Computed values

At the r2SCAN meta-GGA level, Zr<sub>2</sub>NbC<sub>3</sub> [P6<sub>3</sub>/mmc, No. 194] shows a formation enthalpy of -0.9 eV/atom.
At the HSE06 hybrid DFT level, BaCu<sub>2</sub>GeSe<sub>2</sub>S<sub>2</sub> [P3<sub>1</sub>21, No. 152] shows a formation enthalpy of -0.9 eV/atom.
According to r2SCAN meta-GGA, TiTaWC3 [P3m1] has a formation enthalpy of -0.5 eV/atom.
At the r2SCAN+rVV10 level, CdZn<sub>4</sub>Te<sub>5</sub> [R3m, No. 160] shows a formation enthalpy of -0.5 eV/atom.
According to HSE06+D3, GaOCl [Pca2<sub>1</sub>, No. 29] has a formation enthalpy of -1.7 eV/atom.
At the r2SCAN meta-GGA level, NaSiBO4 [P1] shows a formation enthalpy of -2.7 eV/atom.
According to r2SCAN meta-GGA, Mg<sub>2</sub>Zr<sub>3</sub>N<sub>5</sub> [I4/mmm, No. 139] has a formation enthalpy of -1.7 eV/atom.
According to r2SCAN+rVV10, CsCuCd<sub>2</sub>Ga<sub>6</sub>Sn<sub>8</sub>Te<sub>8</sub> [R-3m, No. 166] has a formation enthalpy of -0.2 eV/atom.
At the r2SCAN+rVV10 level, Sr<sub>9</sub>In<sub>2</sub>As<sub>6</sub>Te<sub>3</sub> [C2/m, No. 12] shows a formation enthalpy of -1.4 eV/atom.
According to r2SCAN meta-GGA, BaCuBe12 [Fm-3c] has a formation enthalpy of 0.1 eV/atom.
According to r2SCAN+rVV10, CuTaO3 [R-3c] has a formation enthalpy of -2.3 eV/atom.
According to r2SCAN meta-GGA, TaCoGe [Pnma] has a formation enthalpy of -0.4 eV/atom.
According to r2SCAN+rVV10, CsSnTe<sub>2</sub> [I4/mcm, No. 140] has a formation enthalpy of -0.7 eV/atom.
At the r2SCAN+D4 level, H6Si4O5 [P321] shows a formation enthalpy of -1.5 eV/atom.
According to r2SCAN+U, Li<sub>2</sub>FeO<sub>3</sub> [C2/m, No. 12] has a formation enthalpy of -1.9 eV/atom.
According to r2SCAN meta-GGA, BaIr4Sb12 [Im-3] has a formation enthalpy of -0.5 eV/atom.
At the r2SCAN meta-GGA level, ScW<sub>6</sub>O<sub>12</sub> [R-3, No. 148] shows a formation enthalpy of -2.2 eV/atom.
According to r2SCAN meta-GGA, type-II clathrate Si [Fd-3m, No. 227] has a formation enthalpy of 0.1 eV/atom.
According to r2SCAN meta-GGA, Zr<sub>2</sub>TcFe [Fm-3m, No. 225] has a formation enthalpy of -0.2 eV/atom.
According to r2SCAN meta-GGA, Ca<sub>4</sub>Nb<sub>2</sub>O<sub>9</sub> [P-3c1, No. 165] has a formation enthalpy of -3.2 eV/atom.
At the r2SCAN+rVV10 level, Cs<sub>3</sub>Pd<sub>4</sub>Sn<sub>2</sub> [Fmm2, No. 42] shows a formation enthalpy of -0.3 eV/atom.
At the r2SCAN meta-GGA level, MgPH [C2] shows a formation enthalpy of -0.5 eV/atom.
At the r2SCAN+rVV10 level, MgCdHfO<sub>4</sub> [P4<sub>1</sub>22, No. 91] shows a formation enthalpy of -2.9 eV/atom.
According to r2SCAN meta-GGA, Si<sub>39</sub>C<sub>41</sub> [I-4m2, No. 119] has a formation enthalpy of -0.2 eV/atom.
According to r2SCAN meta-GGA, MoTc<sub>2</sub>Si [Fm-3m, No. 225] has a formation enthalpy of -0.3 eV/atom.
According to r2SCAN meta-GGA, Ni<sub>4</sub>Ga<sub>3</sub>Ge<sub>4</sub> [R-3m, No. 166] has a formation enthalpy of -0.3 eV/atom.
At the r2SCAN+D4 level, Y<sub>2</sub>Te<sub>3</sub> [C2/m, No. 12] shows a formation enthalpy of -1.6 eV/atom.
At the r2SCAN+rVV10 level, ikunolite (Bi<sub>4</sub>S<sub>3</sub>) [R-3m, No. 166] shows a formation enthalpy of -0.3 eV/atom.
According to r2SCAN meta-GGA, MgSO<sub>4</sub> [I-4, No. 82] has a formation enthalpy of -2.1 eV/atom. Experimentally, MgSO4 (orthorhombic) has a formation enthalpy of -1278.2 kJ/mol (298 K).
According to r2SCAN meta-GGA, Ta<sub>3</sub>Co<sub>3</sub>GaSiAs [C222<sub>1</sub>, No. 20] has a formation enthalpy of -0.5 eV/atom.
According to r2SCAN meta-GGA, Ba<sub>2</sub>HfTiO<sub>6</sub> [Fm-3m, No. 225] has a formation enthalpy of -3.5 eV/atom.
At the r2SCAN+U+rVV10 level, Cu<sub>3</sub>B<sub>2</sub>O<sub>6</sub> [P-1, No. 2] shows a formation enthalpy of -1.6 eV/atom.